First-principles data

[LDA on r2SCAN+rVV10 geometries] 180° domain wall on (100) in ferroelectric orthorhombic Pca2_1 Hf0.5Zr0.5O2 with Al substituted for Hf at the wall, wall preserving the tetragonal pattern and polar-layer registry, alternating cation layers stacked along c, defect of charge -1 at (0, 0, 0) in the nonpolar parent cell, one per 51 Å² of wall, oxygen shifting only within its metal tetrahedron as the wall advances (remark: not checked against measurements; the fixed cell favours places midway through a step; depends on the cell's width; uncorrected for its images' field, which can attract the wall): easier-direction activation barrier for a domain-wall step across the defect = 0.097 eV, energy barrier for the domain wall to step through the defect in the harder direction = 0.099 eV, highest overall energy barrier for domain-wall motion past the defect in the easier direction = 0.304 eV, overall barrier to wall passage through the defect, higher-barrier direction = 0.327 eV
[PBEsol on r2SCAN+rVV10 geometries] Si_Hf + V_O complex at the (010)-plane 180° domain wall in Pca2₁ orthorhombic HfO2, X_2^- mode changes sign across the DW, polar layers unshifted (locally Pbca), q = 0, pair at (0, 0, 0) and (0.25, -0.25, 0.25) in the nonpolar reference cell, O_3c site, 1 pair/53 Å² of DW, DW motion by O shifts across the cation plane (remark: not checked against measurements): easier-direction activation barrier for a domain-wall step across the defect = 0.406 eV, energy barrier for the domain wall to step through the defect in the harder direction = 0.856 eV, highest overall energy barrier for domain-wall motion past the defect in the easier direction = 1.457 eV, overall barrier to wall passage through the defect, higher-barrier direction = 1.531 eV, pristine-wall migration barrier for the same area of wall = 0.806 eV
[HSE06 on r2SCAN+rVV10 geometries] 180° domain wall on (100) in ferroelectric orthorhombic Pca2_1 Hf0.5Zr0.5O2 with Sc substituted for Hf at the wall, with the tetragonal pattern reversed and the polar layers in register, cations ordered in planes that alternate along c, charge -1, defect at (0, 0, 0) of the non-polar parent's cell, one defect per 51 Å² of wall, wall moving with oxygen crossing the cation plane (remark: not checked against measurements; uncorrected for its images' field, which can attract the wall): easier-direction activation barrier for a domain-wall step across the defect = 0.031 eV, energy barrier for the domain wall to step through the defect in the harder direction = 0.192 eV, highest overall energy barrier for domain-wall motion past the defect in the easier direction = 0.186 eV, overall barrier to wall passage through the defect, higher-barrier direction = 0.225 eV
[r2SCAN on r2SCAN+rVV10 geometries] 180° domain wall on (010) in ferroelectric orthorhombic Pca2_1 Hf0.5Zr0.5O2 with H substituted for O at the wall, wall propagation by O passage through the cation plane, tetragonal mode flipped with zero polar-layer shift (local Pbca stacking), (001)-layered cations, defect charge +1, 3-fold O site at (0.25, 0.75, 0.25) of the nonpolar prototype cell, areal defect density 1/(53 Å²) (remark: not checked against measurements; uncorrected for its images' field, which can attract the wall): easier-direction activation barrier for a domain-wall step across the defect = 0.740 eV, energy barrier for the domain wall to step through the defect in the harder direction = 0.838 eV, highest overall energy barrier for domain-wall motion past the defect in the easier direction = 0.919 eV, overall barrier to wall passage through the defect, higher-barrier direction = 0.923 eV
[r2SCAN on r2SCAN+rVV10 geometries] a vacancy of O at the 180° domain wall on (010) in polar orthorhombic (Pca21) HfO2, with the tetragonal pattern reversed and the polar layers in register, which is locally Pbca, charge 0, defect at (0.25, 0.75, 0.25) of the non-polar parent's cell, 3-fold O site, one defect per 106 Å² of wall, wall moving with oxygen crossing the cation plane (remark: not checked against measurements): easier-direction activation barrier for a domain-wall step across the defect = 1.366 eV, energy barrier for the domain wall to step through the defect in the harder direction = 1.422 eV, highest overall energy barrier for domain-wall motion past the defect in the easier direction = 1.648 eV, overall barrier to wall passage through the defect, higher-barrier direction = 1.659 eV, pristine-wall migration barrier for the same area of wall = 1.609 eV
[PBEsol on r2SCAN+rVV10 geometries] Ca substituting for Al at the 180° domain wall on (11-20) in wurtzite AlN, armchair-type IDB, defect with net charge -1e, defect coverage of one per 107 Å², planar wall displacement (remark: not checked against measurements; uncorrected for its images' field, which can attract the wall): easier-direction activation barrier for a domain-wall step across the defect = 1.691 eV, energy barrier for the domain wall to step through the defect in the harder direction = 1.692 eV, highest overall energy barrier for domain-wall motion past the defect in the easier direction = 2.011 eV, overall barrier to wall passage through the defect, higher-barrier direction = 2.012 eV
[r2SCAN on r2SCAN+rVV10 geometries] 180° domain wall on (100) in ferroelectric orthorhombic Pca2_1 Hf0.5Zr0.5O2 with Y substituted for Hf at the wall, with the tetragonal pattern reversed and the polar layers in register, cations ordered in planes that alternate along c, charge -1, defect at (0, 0, 0) of the non-polar parent's cell, one defect per 51 Å² of wall, wall moving with oxygen crossing the cation plane (remark: not checked against measurements; uncorrected for its images' field, which can attract the wall): easier-direction activation barrier for a domain-wall step across the defect = 0.020 eV, energy barrier for the domain wall to step through the defect in the harder direction = 0.180 eV, highest overall energy barrier for domain-wall motion past the defect in the easier direction = 0.251 eV, overall barrier to wall passage through the defect, higher-barrier direction = 0.252 eV
[r2SCAN+rVV10] 180° domain wall on (010) in ferroelectric orthorhombic Pca2_1 Hf0.5Zr0.5O2 with N substituted for O at the wall, tetragonal mode preserved across the wall, polar layers in registry, layered cation order along c, q = -1, defect at (0.25, 0.25, 0.25) in the nonpolar parent cell, 4-fold coordinated O site, one defect per 53 Å² of wall, wall motion with O remaining in its cation tetrahedron (remark: not checked against measurements; uncorrected for its images' field, which can attract the wall): easier-direction activation barrier for a domain-wall step across the defect = 0.119 eV, energy barrier for the domain wall to step through the defect in the harder direction = 0.326 eV, highest overall energy barrier for domain-wall motion past the defect in the easier direction = 0.351 eV, overall barrier to wall passage through the defect, higher-barrier direction = 0.359 eV
[HSE06 on r2SCAN+rVV10 geometries] proton bound to O at the 180° domain wall on (11-20) in R3c LiNbO3, Y wall, defect charge +1, fractional position (0.875, 0.25, 0.625) in the non-polar parent's rhombohedral cell, areal density one defect per 82 Å² (remark: not checked against measurements; uncorrected for its images' field, which can attract the wall): easier-direction activation barrier for a domain-wall step across the defect = 0.020 eV, energy barrier for the domain wall to step through the defect in the harder direction = 0.097 eV, highest overall energy barrier for domain-wall motion past the defect in the easier direction = 0.554 eV, overall barrier to wall passage through the defect, higher-barrier direction = 0.576 eV
[PBEsol on r2SCAN+rVV10 geometries] 180° domain wall on (010) in ferroelectric orthorhombic Pca2_1 HfO2 with Zr substituted for Hf at the wall, with the tetragonal pattern kept and the polar layers in register, at -1% biaxial strain across the polar axis, charge 0, defect at (0, 0, 0) of the non-polar parent's cell, one defect per 53 Å² of wall, wall moving with oxygen staying in its cation tetrahedron (remark: not checked against measurements): easier-direction activation barrier for a domain-wall step across the defect = 0.143 eV, energy barrier for the domain wall to step through the defect in the harder direction = 0.175 eV, highest overall energy barrier for domain-wall motion past the defect in the easier direction = 0.211 eV, overall barrier to wall passage through the defect, higher-barrier direction = 0.213 eV, pristine-wall migration barrier for the same area of wall = 0.182 eV
[r2SCAN on r2SCAN+rVV10 geometries] Cd substituting for Al at the 180° domain wall on (10-10) in wurtzite AlN, IDB* zigzag inversion boundary, net charge -1 on the defect, defect density on the wall 1 per 93 Å², wall moving as a whole flat front (remark: not checked against measurements; uncorrected for its images' field, which can attract the wall): easier-direction activation barrier for a domain-wall step across the defect = 3.306 eV, energy barrier for the domain wall to step through the defect in the harder direction = 3.590 eV, highest overall energy barrier for domain-wall motion past the defect in the easier direction = 3.581 eV, overall barrier to wall passage through the defect, higher-barrier direction = 3.632 eV
[LDA on r2SCAN+rVV10 geometries] Zr replacing Ti at the 180° (100) DW in tetragonal-phase PbTiO3, a and b fixed to the SrTiO3 lattice, q = 0, defect site (0.5, 0.5, 0.5) in the paraelectric reference cell, 65 Å² of wall per defect, wall kept planar as it moves (remark: not checked against measurements; may not be converged with the cell's length): easier-direction activation barrier for a domain-wall step across the defect = 0.264 eV, energy barrier for the domain wall to step through the defect in the harder direction = 0.265 eV, highest overall energy barrier for domain-wall motion past the defect in the easier direction = 0.443 eV, overall barrier to wall passage through the defect, higher-barrier direction = 0.445 eV, pristine-wall migration barrier for the same area of wall = 0.360 eV
[HSE06 on r2SCAN+rVV10 geometries] 180° domain wall on (100) in ferroelectric orthorhombic Pca2_1 HfO2 with La substituted for Hf at the wall, tetragonal mode in phase across the wall, in-register polar layers, -1 charge state, defect position (0.5, 0, 0.5) in nonpolar parent cell units, one defect every 51 Å² of wall, non-crossing wall motion (O within its cation tetrahedron) (remark: not checked against measurements; the fixed cell favours places midway through a step; depends on the cell's width; uncorrected for its images' field, which can attract the wall): easier-direction activation barrier for a domain-wall step across the defect = 0.015 eV, energy barrier for the domain wall to step through the defect in the harder direction = 0.017 eV, highest overall energy barrier for domain-wall motion past the defect in the easier direction = 0.428 eV, overall barrier to wall passage through the defect, higher-barrier direction = 0.430 eV
[LDA on r2SCAN+rVV10 geometries] Be substituting for Al at the 180° domain wall on (21-30) in wurtzite AlN, IDB* model, kink interval 2½ cells, step mechanism: kink motion, charge: -1, wall area per defect: 82 Å² (remark: not checked against measurements; uncorrected for its images' field, which can attract the wall): easier-direction activation barrier for a domain-wall step across the defect = 0.876 eV, energy barrier for the domain wall to step through the defect in the harder direction = 0.876 eV, highest overall energy barrier for domain-wall motion past the defect in the easier direction = 1.121 eV, overall barrier to wall passage through the defect, higher-barrier direction = 1.139 eV
[HSE06 on r2SCAN+rVV10 geometries] 180° domain wall on (010) in ferroelectric orthorhombic Pca2_1 Hf0.5Zr0.5O2 with Sm substituted for Hf at the wall, wall propagation by O passage through the cation plane, tetragonal mode flipped with zero polar-layer shift (local Pbca stacking), (001)-layered cations, defect charge -1, located at (0, 0, 0) of the nonpolar prototype cell, areal defect density 1/(53 Å²) (remark: not checked against measurements; uncorrected for its images' field, which can attract the wall): easier-direction activation barrier for a domain-wall step across the defect = 0.934 eV, energy barrier for the domain wall to step through the defect in the harder direction = 0.982 eV, highest overall energy barrier for domain-wall motion past the defect in the easier direction = 0.934 eV, overall barrier to wall passage through the defect, higher-barrier direction = 0.983 eV
[LDA on r2SCAN+rVV10 geometries] La substituting for Ga at the 180° domain wall on (10-10) in wurtzite GaN, IDB* zigzag inversion boundary, net charge 0 on the defect, defect density on the wall 1 per 99 Å², wall moving as a whole flat front (remark: not checked against measurements): easier-direction activation barrier for a domain-wall step across the defect = 3.417 eV, energy barrier for the domain wall to step through the defect in the harder direction = 3.743 eV, highest overall energy barrier for domain-wall motion past the defect in the easier direction = 3.638 eV, overall barrier to wall passage through the defect, higher-barrier direction = 3.743 eV, pristine-wall migration barrier for the same area of wall = 3.459 eV
[r2SCAN on r2SCAN+rVV10 geometries] O vacancy at the 180° domain wall on (010) in polar orthorhombic (Pca2₁) Hf0.5Zr0.5O2, with the tetragonal pattern reversed and the polar layers in register, which is locally Pbca, cations ordered in planes that alternate along c, at +1% biaxial strain across the polar axis, charge +2, defect at (0.25, 0.25, 0.25) of the non-polar parent's cell, 4-fold O site, one defect per 53 Å² of wall, wall moving with oxygen crossing the cation plane (remark: not checked against measurements; uncorrected for its images' field, which can attract the wall): easier-direction activation barrier for a domain-wall step across the defect = 1.284 eV, energy barrier for the domain wall to step through the defect in the harder direction = 1.296 eV, highest overall energy barrier for domain-wall motion past the defect in the easier direction = 1.284 eV, overall barrier to wall passage through the defect, higher-barrier direction = 1.352 eV
[r2SCAN+rVV10] Ta in place of Hf paired with N in place of O at the 180° domain wall on (010) in polar orthorhombic (Pca21) Hf0.5Zr0.5O2, with the tetragonal pattern reversed and the polar layers in register, which is locally Pbca, cations ordered in planes that alternate along c, charge 0, defect at (0, 0, 0) and (0.25, -0.25, 0.25) of the non-polar parent's cell, 3-fold O site, one defect per 53 Å² of wall, wall moving with oxygen crossing the cation plane (remark: not checked against measurements): easier-direction activation barrier for a domain-wall step across the defect = 0.764 eV, energy barrier for the domain wall to step through the defect in the harder direction = 0.868 eV, highest overall energy barrier for domain-wall motion past the defect in the easier direction = 0.826 eV, overall barrier to wall passage through the defect, higher-barrier direction = 0.868 eV, pristine-wall migration barrier for the same area of wall = 0.743 eV
[LDA on r2SCAN+rVV10 geometries] Gd_Hf + V_O complex at the (010)-plane 180° domain wall in Pca2₁ orthorhombic Hf0.5Zr0.5O2, Pbca-like wall with tetragonal mode reversed and polar layers in registry, layered cation order along c, q = +1, defect pair at (0, 0, 0) and (0.25, -0.25, -0.25) in the nonpolar parent cell, 3-fold coordinated O site, one pair per 53 Å² of wall, wall motion with O passing through the cation plane (remark: not checked against measurements; the defect partly reverses its neighbours; the defect changes its form as the wall passes; a layer can be half reversed, so the wall's places are only nominal; the defect's form is only metastable; a well on the path isn't counted; uncorrected for its images' field, which can attract the wall): easier-direction activation barrier for a domain-wall step across the defect = 0.947 eV, energy barrier for the domain wall to step through the defect in the harder direction = 1.252 eV, highest overall energy barrier for domain-wall motion past the defect in the easier direction = 1.313 eV, overall barrier to wall passage through the defect, higher-barrier direction = 1.585 eV
[r2SCAN on r2SCAN+rVV10 geometries] (Mg_Al, O_N) defect pair at the 180° domain wall parallel to (11-20) in hexagonal wurtzite AlN, armchair IDB, q = 0, defect sites (0.333, 0.667, 0) and (0.333, 0.667, -0.5) in the nonpolar reference cell, 1 complex per 107 Å² of boundary, IDB constrained to migrate as a flat plane (remark: not checked against measurements): easier-direction activation barrier for a domain-wall step across the defect = 1.637 eV, energy barrier for the domain wall to step through the defect in the harder direction = 1.922 eV, highest overall energy barrier for domain-wall motion past the defect in the easier direction = 2.130 eV, overall barrier to wall passage through the defect, higher-barrier direction = 2.628 eV, pristine-wall migration barrier for the same area of wall = 2.048 eV
[LDA on r2SCAN+rVV10 geometries] Si in place of Al at the 180° domain wall on (21-30) in wurtzite AlN, an IDB* with a kink every 2½ cells, whose step moves those kinks, at +2% biaxial strain across the polar axis, charge +1, one defect per 82 Å² of wall (remark: not checked against measurements; uncorrected for its images' field, which can attract the wall): easier-direction activation barrier for a domain-wall step across the defect = 1.313 eV, energy barrier for the domain wall to step through the defect in the harder direction = 1.315 eV, highest overall energy barrier for domain-wall motion past the defect in the easier direction = 1.350 eV, overall barrier to wall passage through the defect, higher-barrier direction = 1.405 eV
[r2SCAN+rVV10] B in place of Al at the 180° domain wall on (10-10) in wurtzite AlN, the zigzag inversion boundary IDB*, at +2% biaxial strain across the polar axis, charge 0, one defect per 93 Å² of wall, wall moving held flat (remark: not checked against measurements): easier-direction activation barrier for a domain-wall step across the defect = 2.374 eV, energy barrier for the domain wall to step through the defect in the harder direction = 2.393 eV, highest overall energy barrier for domain-wall motion past the defect in the easier direction = 2.616 eV, overall barrier to wall passage through the defect, higher-barrier direction = 2.616 eV, pristine-wall migration barrier for the same area of wall = 2.525 eV
[LDA on r2SCAN+rVV10 geometries] Mg in place of Hf paired with a vacancy of O at the 180° domain wall on (010) in polar orthorhombic (Pca21) Hf0.5Zr0.5O2, with the tetragonal pattern reversed and the polar layers in register, which is locally Pbca, cations ordered in planes that alternate along c, charge 0, defect at (0, 0, 0) and (0.25, -0.25, 0.25) of the non-polar parent's cell, 3-fold O site, one defect per 53 Å² of wall, wall moving with oxygen crossing the cation plane (remark: not checked against measurements): easier-direction activation barrier for a domain-wall step across the defect = 0.885 eV, energy barrier for the domain wall to step through the defect in the harder direction = 0.983 eV, highest overall energy barrier for domain-wall motion past the defect in the easier direction = 0.950 eV, overall barrier to wall passage through the defect, higher-barrier direction = 0.983 eV, pristine-wall migration barrier for the same area of wall = 0.766 eV
[PBEsol on r2SCAN+rVV10 geometries] vacancy of Pb paired with a vacancy of O at the 180° domain wall on (100) in tetragonal PbTiO3, ab plane clamped to a SrTiO3 substrate, net defect charge 0, positions (0, 0, 0) and (-0.5, 0, -0.5) in the non-polar parent unit cell, 65 Å² of wall per defect pair, wall kept flat as it moves (remark: not checked against measurements): easier-direction activation barrier for a domain-wall step across the defect = 0.278 eV, energy barrier for the domain wall to step through the defect in the harder direction = 0.587 eV, highest overall energy barrier for domain-wall motion past the defect in the easier direction = 0.555 eV, overall barrier to wall passage through the defect, higher-barrier direction = 0.956 eV, pristine-wall migration barrier for the same area of wall = 0.317 eV